DFT results

* CaPd4Ge2 in P42/mnm, (001) surface, 5.8 Å film: r2SCAN density of states within about 0.2 eV of the Fermi energy 0.375 states/eV per atom
* D022 tantalum trialuminide: r2SCAN a-axis lattice constant 3.836 Å, c-axis lattice parameter 8.504 Å; vs lab value: a = 3.84, c = 8.56 Å (DO22)